[DFT-r2SCAN] Si: the Si(001) surface with 1 Ge and 2 Si added, structure 8c4f72: E − E_initial = -0.44 eV
[PBEsol] HfO2: monoclinic HfO2 with 2 N added and 1 O removed, in charge state −2, structure 48af98: E − E_initial = 0.57 eV